{"compound": "GeSi2N4", "space_group": "Cc", "method": "PBEsol", "minimum distance from Ge to its nearest neighbors [angstrom]": 1.821, "longest center-to-vertex distance in the Ge coordination polyhedron [angstrom]": 1.846}
{"compound": "TaSi3C2Ge2", "space_group": "P3m1", "system": "at 6 GPa", "method": "rSCAN", "DOS within ~0.2 eV of EF [states/eV per atom]": 0.421}
{"compound": "TiTaNbN3", "space_group": "Imm2", "method": "PBEsol", "DOS within ~0.2 eV of EF [states/eV per atom]": 0.415}
{"compound": "beta-Cu2P2O7", "space_group": "C2/m", "method": "r2SCAN", "maximum local spin moment [μB]": 0.726}
{"compound": "HgZnS2", "space_group": "P3m1", "method": "LDA", "conduction-band effective mass [m_0]": 0.07}
{"compound": "Ag2SnF6", "space_group": "P-31m", "method": "SevenNet-0 (machine-learned potential)", "mean atomic volume [A^3/atom]": 16.3}
{"compound": "Pb2In", "space_group": "I4/mmm", "system": "on the lattice of Hg2In", "method": "PBEsol", "DOS within ~0.2 eV of EF [states/eV per atom]": 0.489, "average vF [10⁵ m/s]": 13.05}
{"compound": "InGaO3", "space_group": "R-3", "system": "+0.5% biaxial strain in the (0001) plane", "method": "PBEsol", "calculated direct band gap [eV]": 1.822, "lab value": "unstrained InGaO3 (β-Ga2O3 type, C2/m): band gap 3.3 eV (approximate)"}
{"compound": "CuP2", "space_group": "P21/c", "system": "+2.4% uniaxial strain along [010]", "method": "r2SCAN", "lowest optical-branch frequency at the BZ center (negative for an imaginary mode) [cm⁻¹]": 87.34}
{"compound": "Cd3HgS2Se2", "space_group": "Pmm2", "method": "PBE+D3(BJ)", "remark": "doubtful: it includes the strain energy of another functional's geometry", "formation energy [eV per atom]": -0.49}
{"compound": "LiMg2Cd3O8", "space_group": "R3m", "method": "PBEsol", "crystallographic density Dx [g/cm3]": 4.994, "average nearest-neighbour interatomic distance [angstrom]": 2.046, "a [angstrom]": 6.352, "unit-cell parameter c [angstrom]": 14.87, "⟨d⟩ from the Cd site to its 6 NNs [angstrom]": 2.188}
{"compound": "t-Te", "method": "PBE", "calculated direct band gap [eV]": 0.204, "lab value": "band gap 0.32 eV (hexagonal, electrical conductivity)"}